compound	symmetry	method	remark	formation energy [eV per atom]	lab value
Al₄GaAs₅	Imm2, orthorhombic	PBE	-	-0.46	-
PtPdSe3S	P21	r2SCAN	doubtful: it includes the strain energy of another functional's geometry	-0.33	-
GaScO₃	R-3, rhombohedral	SevenNet-l3i5 (machine-learned potential)	-	-2.64	-
CrW3	Fm-3m	PET-OMat-S (machine-learned potential)	-	0.06	-
HgPt₂Te₃	P-3m1, trigonal	PET-OMat-S (machine-learned potential)	-	-0.37	-
Au₄MnSc	C2/m, monoclinic	PBE	-	-0.46	-
Pd4GeSi3	Pm	RPBE	doubtful: it includes the strain energy of another functional's geometry	-0.44	-
fluorite-type cobalt disilicide	-	PET-OMat-S (machine-learned potential)	-	-0.44	formation enthalpy = -24.6 kcal/mol (298 K)
SnPbCs₂IBr₅	Pmmm, orthorhombic	revPBE+D3(BJ)	-	-1.69	-
SnSi3O8	P2	PBE+D3	doubtful: it includes the strain energy of another functional's geometry	-2.21	-
WMo7N8	P-6m2	SevenNet-l3i5 (machine-learned potential)	-	-0.39	-
MoWSe₄	Pmma, orthorhombic	optB88-vdW	doubtful: it includes the strain energy of another functional's geometry	-0.60	-
MoWGeSi₃	Amm2, orthorhombic	PET-OMAD-S (machine-learned potential)	-	-0.41	-
InVC2	P63mc	PBEsol	-	0.67	-
InGa3SbP3	R3m	WC	-	-0.22	-
Sc₃GaBAlN₆	Cm, monoclinic	MACE-MPA-0 (machine-learned potential)	-	-1.18	-
MoNbN₂	Pmm2, orthorhombic	r2SCAN+D3(BJ)-ATM	-	-0.93	-
Zn₃Mg	P6₃/mmc, hexagonal	PET-OMAD-S (machine-learned potential)	-	-0.07	-
AlAu	P2₁/m, monoclinic	PBEsol	doubtful: it includes the strain energy of another functional's geometry	-0.42	AlAu (phase not stated): formation enthalpy = -18.5 kcal/mol (298 K)
alpha-HgNa	-	SevenNet-0 (machine-learned potential)	doubtful	-0.28	formation enthalpy = -45.2 kJ/mol (298 K)
WHfTe₈	P422, tetragonal	PBEsol	doubtful: it includes the strain energy of another functional's geometry	-0.25	-
Al₈YTb	Imm2, orthorhombic	PET-OMat-S (machine-learned potential)	-	-0.35	-
Y3ThN4	Pm-3m	LDA	-	-2.05	-
Al₃GaB₂N₆	Cm, monoclinic	LDA	doubtful: it includes the strain energy of another functional's geometry	-1.10	-